| formula | space group | case | functional | lattice constant a [Å] | lattice constant b [Å] | lattice constant c [Å] | density [g/cm³] | mean distance to the nearest neighbour [Å] | shortest distance from Rh to its first shell of neighbours [Å] |
|---|---|---|---|---|---|---|---|---|---|
| orthorhombic RhCu3 | No. 65 | under biaxial strain of +1.5% in the (001) plane | PBEsol | 5.285 | 7.247 | 2.556 | 9.955 | 2.556 | 2.556 |